First-principles data

4H-SiC, Fe-for-C substitution, Wyck. 2a, frac. coords. 0 0 0.19 by r2SCAN with HSE06 band edges → zero-phonon line for hole capture in charge state 0 1.74 eV, reorganization energy for hole capture by the q = 0 defect 0.46 eV, ⟨ħω⟩ (h⁺ capture, initial q = 0) 73 meV, lower-bound estimate of the Huang–Rhys parameter S for hole trapping in charge state 0 6.3, classical barrier for nonradiative hole capture in charge state 0 0.91 eV, emission peak energy for radiative hole capture in charge state 0 1.28 eV